Simulation summary

We ran r2SCAN-D4//ωB97X-D3(BJ) on the polar dissociation of an isolated WO<sub>2</sub>Br molecule to WO<sub>2</sub>⁺ and Br⁻ by electron impact (remark: not checked against measurements) and found that its thermochemical threshold E<sub>th</sub>(0 K) is 9.72 eV.